Formula & Space group & System & Method & Remark & Electronic DOS in a window of about ±0.2 eV centered on the Fermi energy [states/eV per atom] \\
\hline
CaCu2Au3 & P6/mmm & - & GAM & - & 0.386 \\
TiNbVBi & I4/mmm & +1% (100) biaxial strain & optB88-vdW & - & 0.822 \\
TaRuNiAl & F-43m & - & DFT (LDA) & doubtful: the average over energy may be far from the value at the Fermi level itself, and can even change the other way & 0.806 \\
Mg$_{2}$NiN$_{2}$ & C2/m & biaxially strained by +3% in the (001) plane, cell otherwise fixed & MS-B86bl & - & 0.135 \\